Calculated properties

formula & symmetry & theory & directionally averaged hole effective mass (harmonic mean) [m₀] & G_VRH [GPa] & VRH Young's modulus [GPa] & elastic stiffness constant C11 [GPa] & elastic stiffness constant C12 [GPa] \\
\hline
ordered Zr0.5Ti0.5PdSn & P-4m2, no. 115 & DFT-PBEsol & 0.752 & 57.00 & 149.5 & 214.5 & 81.76 \\